{"formula": "amorphous Al2O3 with 7.2×10¹⁴ OH/cm²", "case": "bis(tert-butylimido)bis(dimethylamido)molybdenum adsorbed on a full inhibitor layer of ethanol (bound by EtOH + OH* → C2H5O* + H2O; 5.4 per nm²), cell footprint 1.11 nm²", "xc": "rev-vdW-DF2//r²SCAN+rVV10", "remark": "not checked against measurements; crowded by its periodic images; one patch of a glass that a learned potential made; the slab has a lower form", "molecular adsorption energy (negative if bound) [eV]": -0.78}
{"formula": "amorphous SiO2 with 4.1×10¹⁴ OH/cm²", "case": "tricarbonyl(cycloheptatriene)molybdenum adsorbed on a full inhibitor layer of acetic acid (bound by AcOH + OH* → C2H3O2* + H2O; 3.4 per nm²), cell footprint 1.45 nm²", "xc": "rev-vdW-DF2//r²SCAN+rVV10", "remark": "not checked against measurements; one patch of a glass that a learned potential made; the slab has a lower form", "molecular adsorption energy (negative if bound) [eV]": -0.64}
{"formula": "clean (110) facet of W", "case": "HfCl4 adsorbed on a full inhibitor layer of diethyl disulfide (bound by Et2S2 → 2 C2H5S*; 2.7 per nm²), cell footprint 1.48 nm²", "xc": "optB88-vdW//r²SCAN+rVV10", "remark": "not checked against measurements", "molecular adsorption energy (negative if bound) [eV]": -0.62}
{"formula": "Si-H/NH-terminated β-Si3N4(0001) (6.0 and 6.0 nm⁻², respectively)", "case": "butanethiol adsorbed, cell footprint 1.50 nm²", "xc": "HSE06-D3(BJ)//r²SCAN+rVV10", "remark": "not checked against measurements", "molecular adsorption energy (negative if bound) [eV]": -0.67}
{"formula": "clean (0001) facet of Ru", "case": "tricarbonyl(trimethylenemethane)ruthenium adsorbed on a full inhibitor layer of trimethoxy(propyl)silane (bound by Si(nPr)(OMe)3 → SiC6H15O3* + ½ H2; 1.9 per nm²), less one molecule per cell,, cell footprint 1.57 nm²", "xc": "rev-vdW-DF2//r²SCAN+rVV10", "remark": "not checked against measurements", "molecular adsorption energy (negative if bound) [eV]": -0.81}